Task: estimate the DFT-r2SCAN result for the (11-20) surface of Pd2AgSn2 (P3m1) (8.9 Å film).
Answer: work function 4.6 eV

Task: estimate the DFT (LDA) result for the (100) surface of TaW5 (P2/m) (8.2 Å film).
Answer: work function 4.5 eV

Task: estimate the DFT-PBEsol result for the (100) orthorhombic Hf4CN surface (Cmmm, no. 65) (3.8 Å thin film).
Answer: work function 3.5 eV

Q: What does rSCAN give for a (111) slab of magnesium germanide (thickness ≈ 11 Å, Sn substituted for the outermost Mg)?
A: The work function is 4.1 eV.

Q: What does rev-vdW-DF2 give for the (010) surface of HfPtSi (Pnma) (3.9 Å film)?
A: The work function is 4.7 eV.

Task: estimate the PBE+D3(BJ) result for an atomically thin sheet of monoclinic TiSn2SSe5 (Cm, no. 8) (layer count 1) (remark: doubtful).
Answer: work function 5.6 eV

Q: What does DFT-PBEsol give for the (101) surface plane of cooperite (platinum(II) sulfide) (6.0 Å thin film)?
A: The work function is 5.5 eV.

Q: What does PBE+D3(BJ) give for an atomically thin sheet of rhombohedral BiNbC2 (R3m, no. 160) (thickness of 4 layers) (remark: doubtful)?
A: The work function is 5.7 eV.

Task: estimate the WC result for the (100) orthorhombic TiPtSi2 surface (Pmn2_1, no. 31) (7.1 Å thin film).
Answer: work function 3.8 eV

Q: What does DFT-PBEsol give for the (001) surface of γ-TiCu (P4/nmm) (11.7 Å film)?
A: The work function is 4.3 eV.

Task: estimate the PBE+D3(BJ) result for an atomically thin sheet of rhombohedral InSbSeTe2 (R3m, no. 160) (thickness of 2 layers).
Answer: work function 4.3 eV

Task: estimate the rVV10 result for an atomically thin sheet of monoclinic Sn2AsPCl2 (Pm, no. 6) (thickness of 3 layers) (remark: doubtful).
Answer: work function 4.2 eV

Task: estimate the DFT-PBE result for the (11-20) rhombohedral ZrNbC2 surface (R-3m, no. 166) (9.6 Å thin film).
Answer: work function 3.5 eV

Task: estimate the DFT-PBE result for the (010) orthorhombic W3GeSi5 surface (Fmm2, no. 42) (6.9 Å thin film).
Answer: work function 4.3 eV

Task: estimate the DFT-PBE result for the (010) surface of CrTiZrN3 (Imm2) (8.8 Å film).
Answer: work function 3.0 eV

Task: estimate the DFT-PBE result for the (110) L10 iron palladium surface (3.8 Å thin film).
Answer: work function 4.7 eV

Task: estimate the DFT (LDA) result for the (010) oP10-iron tetraboride surface (5.3 Å thin film) (remark: doubtful).
Answer: work function 6.1 eV

Task: estimate the DFT (LDA) result for the (001) rock-salt indium nitride surface (Fm-3m, no. 225) (4.7 Å thin film) (remark: doubtful).
Answer: work function 4.6 eV

Q: What does DFT-PBEsol give for the (11-20) trigonal copper indium oxide surface (P3m1, no. 156) (5.1 Å thin film)?
A: The work function is 4.7 eV.

Task: estimate the DFT-PBEsol result for the (10-10) trigonal NbMo2 surface (P-3m1, no. 164) (5.3 Å thin film) (remark: doubtful: the cells may differ in a second way, such as a distortion that only some of them made, so their differences needn't come from the stated change).
Answer: work function 4.2 eV

In experiments on CoSi2 (Fm-3m), the work function is 4.4 eV.
Q: What does DFT-PBE give for the (111) surface of fluorite-type CoSi2 (Fm-3m) (18.4 Å film)?
A: The work function is 5.1 eV.

Task: estimate the r2SCAN+rVV10 result for an atomically thin sheet of triclinic SbAsP2 (P1, no. 1) (thickness of 4 layers) (remark: doubtful).
Answer: work function 3.8 eV

Task: estimate the DFT-PBEsol result for a (10-10) film of TaN (about 8 Å thick, with Nb for the outermost Ta).
Answer: work function 4.1 eV

In the lab, NiSi (Pnma) shows a work function of 4.84 eV.
Q: What does DFT-PBEsol give for the (010) surface of NiSi (Pmmn) (11.4 Å film)?
A: The work function is 5.0 eV.